DFT results

La2RuAlO6 (space group P4/mmm) was studied in MACE-MPA-0 (machine-learned potential), where its formation energy from the elements equals -2.8 eV/atom.
Within rSCAN, monoclinic Tl$_3$AsSe$_2$S (space group Cm, No. 8) (+2.25% isotropic strain within the (001) plane) is found to have a ΔE vs. the undeformed cell of 1.414 meV/atom and an average in-plane stress (σ$_{xx}$ + σ$_{yy}$)/2 (tensile > 0) of 0.393 GPa.
trigonal HgCd$_5$S$_6$ (space group P3m1, No. 156) was studied in LAK (remark: doubtful: it includes the strain energy of another functional's geometry), where its formation energy from the elements equals -0.8 eV/atom.
calcite-type MnCO3 was studied in PBEsol, where its theoretical E$_g$ equals 2.1 eV.
Within PBE, Sr3HfSnO7 (space group I4mm) is found to have a theoretical lowest direct bandgap of 2.945 eV.
Within r2SCAN, CdHgTe2 (space group P-4m2) (remark: without LO-TO splitting) is found to have a highest-frequency Γ mode without LO–TO splitting of 143 cm⁻¹.
Within rigid-ion Morse (force field), B1 ZnO (remark: doubtful: it includes the strain energy of another functional's geometry) is found to have an energy difference ΔE with respect to the wurtzite phase of -24.37 meV/atom.
Within revPBE, tetragonal ordered Ti$_{0.5}$Zr$_{0.5}$C (space group P4/mmm, No. 123) is found to have a volume of 12 Å³ per atom.
rhombohedral ordered Si$_{2.5}$Ge$_{0.5}$C$_2$ (space group R3m, No. 160) was studied in PET-MAD-S 1.6 (machine-learned potential), where its softest optical mode frequency at q = 0 (negative if unstable) equals 47.16 cm⁻¹.
Within PBE0@PBE, monoclinic TaLuO$_4$ (space group Pc, No. 7) is found to have a theoretical E$_g$ of 6.3 eV.
Within PBE0@PBE, a sheet of MoS2 (on the lattice of MoSe2) is found to have a theoretical lowest direct bandgap of 2.446 eV.
A 2D slab of BiSb$_3$Se$_3$Te$_3$ was studied in rSCAN, where its E$_{vac}$ − E$_{CBM}$ equals 4.7 eV.
TiSiO4 (space group P63) (on the lattice of GeSiO4) was studied in PBEsol (remark: doubtful), where its conduction-band effective mass equals 3.94 mₑ.
cubic SnSe$_2$O$_6$ (space group Pa$\bar{3}$, No. 205) was studied in r2SCAN, where its formation energy from the elements equals -1.2 eV/atom.
Within r²SCAN+D3(BJ), cubic GeBr$_4$ (space group P$\bar{4}$3m, No. 215) (+4.5% isotropic strain within the (001) plane) is found to have a ΔE vs. the undeformed cell of 3.560 meV/atom and an average in-plane stress (σ$_{xx}$ + σ$_{yy}$)/2 (tensile > 0) of 0.338 GPa.
tetragonal NbN (space group I4$_1$md, No. 109) was studied in PBEsol (remark: without LO-TO splitting), where its highest-frequency Γ mode without LO–TO splitting equals 587 cm⁻¹.